First-principles data

Crystal, Symmetry, Case, Theory, Remark, Substitution energy [eV]
scandium orthoaluminate perovskite, #62, "tin dopant on a scandium site, 1 out of 8", PBEsol, -, 6.75
InMg3, #194, "tin dopant on an indium site, 1 out of 12", r2SCAN, doubtful, 0.01
cubic BaFeO3, Pm-3m, "Sb substituting for Fe, 1 in 7", r2SCAN+rVV10, doubtful: it includes the strain energy of another functional's geometry, -1.34
AlCCo2Fe, #10, "manganese dopant on an iron site, 1 out of 6", r2SCAN+rVV10, doubtful: it includes the strain energy of another functional's geometry, -0.28
4Hb-tantalum(IV) selenide, -, "nickel dopant on a tantalum site (site 2 of 2), 1 out of 12", SevenNet-0 (machine-learned potential), doubtful: it includes the strain energy of another functional's geometry, 1.76
Pb2SSe, #47, "antimony dopant on a selenium site (site 2 of 2), 1 out of 6", LDA, doubtful: it includes the strain energy of another functional's geometry, 1.78
Y6Ge2SbSe3, P-1, "I substituting for Se (site 2 of 2), 1 in 12", HSE06, -, 1.98
In5GaP4Sb2, Cm, "Al substituting for In (site 2 of 5), 1 in 15", PBEsol, -, -0.50
F2Sr2Te2Zn, #115, "indium dopant on a zinc site, 1 out of 4", PBEsol, -, 1.11
Mo6TiV, #123, "niobium dopant on a vanadium site, 1 out of 4", HSE06, doubtful: it includes the strain energy of another functional's geometry, 0.14
NiSiV, #156, "gallium dopant on a silicon site (next to 4 Ni and 6 V), 1 out of 12", N12, doubtful: it includes the strain energy of another functional's geometry, 0.70
GaSrZn, #194, "nickel dopant on a zinc site, 1 out of 8", HSE06, -, 0.52
SnSb2Te4, R-3m, "Mn substituting for Sn, 1 in 4", r2SCAN+rVV10, -, -0.41
stannite-type Cu2GeHgS4, -, "lead dopant on a mercury site, 1 out of 4", r2SCAN+rVV10, -, 0.06
MgSn9Y2, #123, "lutetium dopant on an yttrium site, 1 out of 4", r2SCAN, -, 0.52
gallium(III) phosphide, -, "ruthenium dopant on a gallium site, 1 out of 27", MS1, doubtful: it includes the strain energy of another functional's geometry, 1.90